compound, symmetry, method, mean electron effective mass [electron masses]
bayerite aluminum hydroxide, -, r²SCAN+rVV10, 0.45
orthorhombic Ca5Si2Te2, "Cmce, orthorhombic", r²SCAN+rVV10, 0.94
C17H14Cu2I2NP, P-1, r²SCAN+rVV10, 5.70
Mg3FeO4, P21/m, r²SCAN+U, 11.00
LuGaSe2, R-3m, r²SCAN+rVV10, 0.51
Zr2MoO4(PO4)2, Pbcn, r2SCAN meta-GGA, 3.50
AlPS4, P-42c, r²SCAN+rVV10, 1.30
triclinic LiMnCl4, "P-1, triclinic", r²SCAN+U+rVV10, 3.30
triclinic C32H36Al2Cl2CrN2S2, "P-1, triclinic", r²SCAN+rVV10, 42.00
orthorhombic lead(II) oxide, "Cmce, orthorhombic", r²SCAN+rVV10, 0.31
Cs4OsO4, I4/m, r2SCAN meta-GGA, 18.00
monoclinic NaHfO(AsO4), "C2/c, monoclinic", r2SCAN meta-GGA, 0.51
monoclinic ordered CaTe0.75S0.25, "P2/c, monoclinic", r²SCAN+rVV10, 0.39
SrY2Se4, Pnma, r²SCAN+rVV10, 0.53
tetragonal Gd2O2ICl, "P4mm, tetragonal", r²SCAN+rVV10, 5.00
rhombohedral EuSc(BO3)2, "R-3, rhombohedral", r2SCAN meta-GGA, 11.00